The reaction Ru(dmpd)* + H2 → RuH* + Hdmpd on β-Si3N4(0001) with 6.0 OH and 6.0 NH per nm², carrying the product of O-H* + Ru(dmpd)2 → O-Ru(dmpd)* + Hdmpd (slab cell with a surface area of 1.50 nm²) was studied in HSE06-D3(BJ)//r²SCAN+rVV10 (remark: not checked against measurements; a spin crossing wasn't calculated; the precursor's own reaction is doubtful; the saddle may be that of another motion; the slab has a lower form), where its energy barrier with respect to the adsorbed state equals 0.46 eV and its energy of the transition state with respect to the separated reactants equals 0.18 eV. Within transition-state theory on r²SCAN+rVV10, the reaction Mo(cht)(CO)3 → C10H7MoO3* + H* (by C-H scission, on the surface's metal atoms; Mo(cht)(CO)3 = tricarbonyl(cycloheptatriene)molybdenum) at a full inhibitor layer of 3-hexyne (bound by hexyne → C6H9* + ½ H2; 2.8 per nm²) on clean TiN (100) facet (surface cell area 1.78 nm², p = 10 Pa) (remark: not checked against measurements; a product has no bond to the surface, and might desorb; with estimated vibrations) is found to have a log kb (base 10, backward reaction, s⁻¹) at 250 °C of -2.2. Mo(CO)6 adsorbed on a full inhibitor layer of octylphosphonic acid (bound by OctPO3H2 → PC8H18O3* + ½ H2; 5.9 per nm²), less one molecule per cell, on bare Mo(110) (1.54 nm² cell) was studied in transition-state theory on r²SCAN+rVV10 (remark: not checked against measurements; the reference layer relaxed to a lower form; with estimated vibrations), where its Arrhenius activation energy Ea,des for desorption of the intact molecule, T = 250 °C equals 0.47 eV, its log10 of the desorption prefactor of the molecularly adsorbed species in s⁻¹ at 250 °C equals 16.4, its log10 of the molecular desorption rate constant in s⁻¹ at 150 °C equals 10.8, its log10 of the molecular desorption rate constant in s⁻¹ at 250 °C equals 11.9 and its log10 of the molecular desorption rate constant in s⁻¹ at 350 °C equals 12.6. The reaction [C2H6N]* + Ru(EtCp)2 → EtCp* + [C2H6N]Ru(EtCp) (Ru(EtCp)2 = bis(ethylcyclopentadienyl)ruthenium) at a full inhibitor layer of (dimethylamino)trimethylsilane (bound by SiMe3(NMe2) → SiC3H9* + C2H6N*; 1.1 per nm²) on Ru(0001), with a quarter layer of O in hcp hollows (2×2) (1.76 nm² cell, gas at 10 Pa) was studied in transition-state theory on r²SCAN+rVV10 (remark: not checked against measurements; a lower path may exist; a structure isn't fully relaxed; from a constrained structure, not a true saddle; with estimated vibrations), where its log10 A (s⁻¹), reaction from the adsorbed state, 250 °C equals 14.1 and its lg(k/s⁻¹) for the reaction starting from the adsorbed state, 250 °C equals -17.8. Within transition-state theory on r²SCAN+rVV10, the reaction Si-H* + MoOCl4 → Si-Cl* + MoHOCl3 on NH₂- and H-passivated Si(100)-(2×1) with one of each on every dimer and the NH₂ groups lined up on a single side of the row (surface cell area 1.18 nm², p = 10 Pa) (remark: this method missed its lab check on sticking probabilities; an electron probably moves on adsorption; with estimated vibrations) is found to have a log10 of net reaction events per site per second at 150 °C, disregarding competing reactions of 2.2, a log10 of net reaction events per site per second at 250 °C, disregarding competing reactions of 3.9, a log10 of net reaction events per site per second at 350 °C, disregarding competing reactions of 3.8 and a log10 of net reaction events per site per second at 450 °C, disregarding competing reactions of 3.4. MoO2Cl2 adsorbed on a full inhibitor layer of (dimethylamino)trimethylsilane (bound by SiMe3(NMe2) + H* → SiC3H9* + C2H7N; 3.3 per nm²), less one molecule per cell, on Si₀.₅Ge₀.₅(100) with OH on each dimer's Si and H on its Ge, on alternate sides of the row (slab cell with a surface area of 1.22 nm²) was studied in optB88-vdW//r²SCAN+rVV10 (remark: not checked against measurements; one random arrangement of the alloy), where its molecular adsorption energy (negative if bound) equals -0.88 eV. Within RPBE//r²SCAN+rVV10, the reaction HfCp(OMe)3 → C8H13HfO3* + H* (by C-H scission; HfCp(OMe)3 = (cyclopentadienyl)trimethoxohafnium) on bare C54-TiSi2(001) (1.57 nm² cell) (remark: not checked against measurements; other bonds change too; the slab has a lower form) is found to have a reaction energy before product desorption, relative to the separated reactants of -0.59 eV. The reaction [C6H5N]H* + Hf(NMe2)4 → [C6H5N]Hf(NMe2)3* + HNMe2 (Hf(NMe2)4 = tetrakis(dimethylamido)hafnium) at a full inhibitor layer of aniline (bound by aniline → C6H6N* + ½ H2; 2.7 per nm²) on bare W(110) (1.48 nm² cell, gas at 10 Pa) was studied in transition-state theory on r²SCAN+rVV10 (remark: not checked against measurements; with estimated vibrations), where its Arrhenius activation energy for reaction from the adsorbed state (250 °C) equals 0.76 eV, its log10 A (s⁻¹), reaction from the adsorbed state, 250 °C equals 8.5, its lg(k/s⁻¹) for the reaction starting from the adsorbed state, 250 °C equals 1.2, its log kb (base 10, backward reaction, s⁻¹) at 250 °C equals 3.6 and its log10 of the reactive sticking probability at 250 °C equals -9.6. The reaction CCTBA → Co2(CO)5(C6H10)* + CO (CCTBA = dicobalt hexacarbonyl tert-butylacetylene) at a full inhibitor layer of (dimethylamino)trimethylsilane (bound by SiMe3(NMe2) + H* → SiC3H9* + C2H7N; 2.8 per nm²) on amorphous SiO2 with 4.1 OH per nm² (1.45 nm² cell, gas at 10 Pa) was studied in transition-state theory on r²SCAN+rVV10 (remark: not checked against measurements; from a constrained structure, not a true saddle; one patch of a glass that a learned potential made; the slab has a lower form; with estimated vibrations), where its Arrhenius activation energy for reaction from the adsorbed state (250 °C) equals 4.35 eV, its log10 A (s⁻¹), reaction from the adsorbed state, 250 °C equals 14.6, its lg(k/s⁻¹) for the reaction starting from the adsorbed state, 250 °C equals -27.4 and its log10 of the reactive sticking probability at 250 °C equals -41.3. The reaction Ru(tmm)(CO)3 → RuC7H6O3* (in which the surface's O-H bond parts; Ru(tmm)(CO)3 = tricarbonyl(trimethylenemethane)ruthenium) on hydroxylated (1̄11) surface of monoclinic HfO₂ with terminal and bridging OH coverages of 2.3 and 2.3 nm⁻², respectively (surface cell area 1.31 nm², p = 10 Pa) was studied in transition-state theory on r²SCAN+rVV10 (remark: this method missed its lab check on sticking probabilities), where its Arrhenius activation energy for reaction from the adsorbed state (250 °C) equals 0.62 eV, its log10 A (s⁻¹), reaction from the adsorbed state, 250 °C equals 11.7, its lg(k/s⁻¹) for the reaction starting from the adsorbed state, 250 °C equals 5.6, its log kb (base 10, backward reaction, s⁻¹) at 250 °C equals 6.0 and its log10 of forward reaction events per site per second at 250 °C, disregarding the reverse reaction equals 0.2. Within optB88-vdW//r²SCAN+rVV10, the reaction [C6H6N]* + Hf(NMe2)4 → NMe2* + [C6H6N]Hf(NMe2)3 (Hf(NMe2)4 = tetrakis(dimethylamido)hafnium) at a full inhibitor layer of aniline (bound by aniline + OH* → C6H6N* + H2O; 4.9 per nm²), less one molecule per cell, on hydroxylated w-ZnO(0001) with 5.6 bridging OH nm⁻² (slab cell with a surface area of 1.44 nm²) (remark: not checked against measurements; a surface atom is drawn up, over an unknown barrier; other bonds change too; the polar slab has an unscreened field) is found to have an overall energy change of reaction from isolated reactants to isolated products of 2.94 eV. Within transition-state theory on rev-vdW-DF2//r²SCAN+rVV10, the reaction Hf(NMe2)4 → C8H23HfN4* + H* (by C-H scission; Hf(NMe2)4 = tetrakis(dimethylamido)hafnium) at a full inhibitor layer of 1,3-diisopropylimidazol-2-ylidene (bound by IiPr → IiPr*; 1.3 per nm²), less one molecule per cell, on clean Cu(111) (surface cell area 1.48 nm², p = 10 Pa) (remark: not checked against measurements; an unconfirmed saddle; no path to this product was searched; with estimated vibrations) is found to have a log kb (base 10, backward reaction, s⁻¹) at 250 °C of 9.9. The reaction [C5H4N]* + MoCl5 → Cl* + [C5H4N]MoCl4* at a full inhibitor layer of pyridine (bound by pyridine → C5H4N* + ½ H2; 4.2 per nm²) on bare Pt(111) (1.67 nm² cell) was studied in r²SCAN+rVV10 (remark: not checked against measurements; from a constrained structure, not a true saddle), where its energy of the transition state with respect to the separated reactants equals -0.86 eV. Within transition-state theory on HSE06-D3(BJ)//r²SCAN+rVV10, the reaction MoO2Br* + H2 → MoHOBr(OH)* on AlN(0001) with every outermost Al atom capped by NH₂ or NH₃ in a 3:1 ratio, after MoO₂Br₂ reacts at N-H* to give N-MoO₂Br* and HBr (surface cell area 1.00 nm², p = 10 Pa) (remark: not checked against measurements; the adsorbed and transition states count from slightly different forms of the surface; the polar slab has an unscreened field; the precursor's own reaction is doubtful; the reference surface relaxed to a lower form; with estimated vibrations) is found to have a lg(k/s⁻¹) for the reaction starting from the adsorbed state, 250 °C of -2.8. The reaction BuSH → SBu* + H* (by S-H scission, with the H going to the surface's N; BuSH = butanethiol) on bare cubic TaN(100), distorted (slab cell with a surface area of 1.54 nm²) was studied in rev-vdW-DF2//r²SCAN+rVV10 (remark: r2SCAN+rVV10 missed its lab check on barriers; a structure isn't fully relaxed; its electronic state is in doubt; the ideal slab's distortion is peculiar to this cell), where its energy barrier with respect to the adsorbed state equals 0.38 eV and its energy of the transition state with respect to the separated reactants equals -0.84 eV. The reaction Ru(tmm)(CO)3 → RuC7H6O3* (in which the surface's O-H bond parts; Ru(tmm)(CO)3 = tricarbonyl(trimethylenemethane)ruthenium) at a full inhibitor layer of aniline (bound by aniline + OH* → C6H6N* + H2O; 3.3 per nm²) on hydroxylated hexagonal La₂O₃(0001) slab with a surface OH concentration of 10.0 nm⁻² (slab cell with a surface area of 1.20 nm²) was studied in HSE06-D3(BJ)//r²SCAN+rVV10 (remark: not checked against measurements; the inhibitors move aside, over an unknown barrier; the slab has a lower form; the surface has many forms, and lower ones may exist), where its energy of the transition state with respect to the separated reactants equals 1.20 eV, its energy barrier with respect to the adsorbed state equals 1.93 eV and its inhibitor-induced shift in transition-state energy (inhibited minus uninhibited surface, each at its best site) equals 1.42 eV. Within r²SCAN+rVV10, the reaction Ru(EtCp)2 → C14H17Ru* + H* (by C-H scission; Ru(EtCp)2 = bis(ethylcyclopentadienyl)ruthenium) on bare NiAl(110) (0.92 nm² cell) (remark: crowded by its periodic images) is found to have a Bader net atomic charge of the reacting Ni at the saddle point of -1.17 e, a Bader net atomic charge of the reacting C at the saddle point of -0.41 e and a Bader net atomic charge of the reacting H at the saddle point of -0.12 e. The reaction C2H5O* + H2O → EtOH + OH* at a full inhibitor layer of ethanol (bound by EtOH + OH* → C2H5O* + H2O; 4.5 per nm²) on hydroxylated monoclinic ZrO2(-111), with 4.5 bridging OH per nm² (1.33 nm² cell) was studied in optB88-vdW//r²SCAN+rVV10 (remark: r2SCAN+rVV10 missed its lab check on layers' densities and losses; other bonds change too), where its overall energy change of reaction from isolated reactants to isolated products equals 0.37 eV and its gaseous product desorption energy equals 0.67 eV. The reaction O-H* + Hf(NMe2)4 → O-Hf(NMe2)3* + HNMe2 (Hf(NMe2)4 = tetrakis(dimethylamido)hafnium) at a full inhibitor layer of butylphosphonic acid (bound by BuPO3H2 + OH* → PC4H10O3* + H2O; 1.4 per nm²) on amorphous WO₃ slab with a surface OH density of 4.1 per nm², modeling the native oxide on tungsten (slab cell with a surface area of 1.46 nm²) was studied in r²SCAN+rVV10 (remark: an unconfirmed saddle; may be too low, as electrons probably enter the slab's coarsely sampled conduction band; one patch of a glass that a learned potential made), where its Bader net atomic charge of the reacting O at the saddle point equals -1.28 e, its Bader net atomic charge of the reacting H at the saddle point equals 0.59 e, its Bader net atomic charge of the reacting Hf at the saddle point equals 2.57 e and its Bader net atomic charge of the reacting N at the saddle point equals -1.25 e. Tricarbonyl(trimethylenemethane)ruthenium adsorbed on a full inhibitor layer of aniline (bound by aniline + OH* → C6H6N* + H2O; 3.6 per nm²), less one molecule per cell, on wurtzite-type CoO(0001) surface with a bridging OH coverage of 5.7 nm⁻² (model of the native oxide of Co) (slab cell with a surface area of 1.40 nm²) was studied in HSE06-D3(BJ)//r²SCAN+rVV10 (remark: not checked against measurements), where its molecular adsorption energy (negative if bound) equals -0.75 eV. Within transition-state theory on optB88-vdW//r²SCAN+rVV10, the reaction [C2H5O]* + MoF6 → F* + [C2H5O]MoF5 at a full inhibitor layer of ethanol (bound by EtOH + OH* → C2H5O* + H2O; 5.4 per nm²), less one molecule per cell, on amorphous Al2O3 with 7.2 OH per nm² (1.11 nm² cell, gas at 10 Pa) (remark: not checked against measurements; from a constrained structure, not a true saddle; one patch of a glass that a learned potential made; the slab has a lower form; with estimated vibrations) is found to have a log10 of the reactive sticking probability at 400 °C of -1.7.